{"formula": "WS2 monolayer with a La0.7Al0.3O1.5 overlayer", "xc": "r2SCAN", "remark": "a learned potential made the glass; this method failed its lab check", "gate dielectric density [g/cc]": 5.406, "relative permittivity of the insulating film at optical frequencies": 3.782}
{"formula": "amorphous Ga0.8Si0.2O0.97N0.42 on 4H-SiC", "xc": "r2SCAN", "remark": "a learned potential made the glass", "gate dielectric density [g/cc]": 4.280, "relative permittivity of the insulating film at optical frequencies": 3.528}